DFT results

Task: estimate the r2SCAN+D3(BJ) result for Zr2SnS5Se (P3m1, No. 156).
Answer: lowest optical phonon at the zone centre (negative if imaginary) 23.27 cm⁻¹